Calculated properties

low-density amorphous InGaZnO4 (5.24 g/cm³), O atom (bonded to 2 In and 2 Zn; 3.00 Å from the defect) at interstitial H (charge -1; as H on metal; nearest metals Zn at 1.6 Å, Zn at 2.6 Å, Ga at 2.7 Å, Zn at 3.1 Å and In at 3.1 Å) | LAK on r2SCAN geometries (remark: such values missed their lab check; a learned potential made the glass; usually not the lowest form at this charge) | quadrupole coupling C_Q of ¹⁷O -2.07 MHz